{"formula": "orthorhombic CsLuSn2O6", "sg": "Cmcm, orthorhombic", "case": "gap: HSE06, wavelength: 589, thickness: 500", "xc": "r2SCAN with spin-orbit coupling, by independent particles and with the shift to HSE06's gap", "variation of the optical absorption onset with polarisation (SOC included) [eV]": 0.01, "α at 589 nm with spin–orbit interaction [per μm]": 0.00, "ε_∞ (IPA+SOC)": 2.93, "Abbe number including spin–orbit coupling": 37.8}
{"formula": "Mg2WTe2Cl4", "sg": "P3m1", "case": "gap: HSE06, wavelength: 589, thickness: 500", "xc": "r2SCAN with spin-orbit coupling, by independent particles and with the shift to HSE06's gap", "variation of the optical absorption onset with polarisation (SOC included) [eV]": 1.35, "upper limit of solar power conversion efficiency (PCE) for a 500 nm film with SOC included [%]": 30.3, "ε_∞ (IPA+SOC)": 7.00}